Formula; Space group; Case; Theory; Result
IrCo2Ag; R-3m, no. 166; Ni(Co) (next to 9 Co and 3 Ir), 25% Ni substitution; GGA-PBEsol; "lattice parameter a 2.657 Å; lattice parameter c 51.27 Å; average distance from the impurity site to the 12 nearest atoms 2.577 Å; relative change in mean atomic volume 0.101 %"
CsScGeBr6; P312, no. 149; (11-20) face, 14.0 Å slab; r²SCAN; electron affinity 3.55 eV
CrAs2; C2/m, no. 12; -; GGA-PBEsol; atomic volume 14.8 Å³/atom
TiMo5PtAl; Pmm2, no. 25; neutral Ti(Al), 32 atoms per supercell; r²SCAN; near-Fermi-level density of states (DOS, window half-width ≈ 0.4 eV) 0.865 states/eV per atom
NaNb3O8; Pmmn; Ta substituting for Nb (4-fold site), 1 in 12; r2SCAN+D3(BJ); energy of substitution -0.61 eV
ZnGaAlSe3Te; P1, no. 1; neutral v(Se) (site 1 of 3), 35 atoms per supercell; DD-PBE0+SOC; "theoretical maximum gap around the Fermi energy 2.402 eV; theoretical energy separation between the highest filled and lowest empty states 2.402 eV"
Ni3Cu; C2/m, no. 12; -; HSE; theoretical energy band gap 0.00 eV
Fe7Al4Ge6; Im-3m; -; PBEsol+DMFT; "largest persistent d-electron local moment in the paramagnet 1.125 μB; maximum instantaneous local moment of a d shell 1.949 μB"